Computed values

| formula | space group | case | theory | result |
|---|---|---|---|---|
| monoclinic Pt<sub>3</sub>IrTe<sub>8</sub> | No. 12 | - | r2SCAN+rVV10 | mean atomic volume 24.9 Å3/atom |
| tetragonal ScTaFeRu | No. 99 | 99Ru Mössbauer spectroscopy | r2SCAN | isomer shift (IS) at the Ru site relative to Ru metal -0.01 mm/s; signed quadrupole coupling constant (QCC) of Ru 0.10 mm/s; V<sub>zz</sub>(Ru) 1.35 ×10²¹ V/m²; (V<sub>xx</sub> − V<sub>yy</sub>)/V<sub>zz</sub> at the Ru site 0.00 |
| rhombohedral Rb<sub>3</sub>U<sub>3</sub>TiS<sub>8</sub> | No. 166 | - | r2SCAN+rVV10 | E<sub>form</sub> -1.73 eV atom⁻¹ |
| Sr3NiScO6 | C2/c | - | r2SCAN+U | stiffness coefficient c<sub>46</sub> -15.2 GPa |